First-principles data

TiTaCoAl3 (Amm2), +2.25% biaxial strain in the (010) plane
functional: vdW-DF-cx
density of states within about 0.2 eV of the Fermi level: 0.496 states/eV per atom
energy relative to the unstrained cell: 8.871 meV/atom
mean in-plane stress, positive in tension: 3.981 GPa

HfSnSe2Te2, sheet
functional: WC
remark: doubtful
work function: 5.47 eV

RbSbV2O7 (P2/c)
functional: r²SCAN
largest spin moment on one atom: 1.040 μB

NaAgLu2O4 (I-4m2)
functional: AM05
hole mass (harmonic mean over directions): 1.242 m_e

ZnSiO3 (Cm), -2% uniaxial strain along [001]
functional: GGA-PBEsol
lattice constant a: 12.21 Å
lattice constant b: 2.795 Å
lattice constant c: 6.072 Å
density: 4.712 g/cm³
mean distance to the nearest neighbour: 1.739 Å
shortest distance from Si to its first shell of neighbours: 1.618 Å
measured: unstrained ZnSiO3 (amorphous): density 3.86 g/cm³ (glass)

Ge2ZrTiO6 (Pmm2, no. 25)
functional: GGA-PBEsol
energy of formation: -2.26 eV per atom

BaTeSe (Fmmm, no. 69), (010) in-plane biaxial strain of +0.5%
functional: HSE06@PBE
calculated band gap: 1.08 eV

Ti-Ru-Al compound TiRuAl2 (Fm-3m, no. 225), under 4.5 GPa pressure
functional: GGA-PBE
remark: doubtful
largest spin moment on one atom: 0.358 μB